Formula; Space group; Method; Result
Li4CdZnIn4Se4S6; No. 5; r²SCAN+rVV10; "G-modulus 18 GPa; Young's modulus 47 GPa"
MgB2C2; No. 26; HSE06; calculated smallest valence-to-conduction band separation at the same k-point 1.31 eV